Formula & Symmetry & Method & Lowest optical phonon frequency at Γ (imaginary shown as negative) [cm-1] \\
\hline
rhombohedral NiB$_{4}$ & R-3m & HSE06 & 286.0 \\
Al4PAs3 & Amm2 & PET-OMAD-S+D3(BJ) (machine-learned potential) & 62.71 \\
HfTiNi2Si2 & R3m & PBEsol & 135.0 \\
monoclinic CoCu$_{5}$ & C2/m & EAM (force field) & 110.0 \\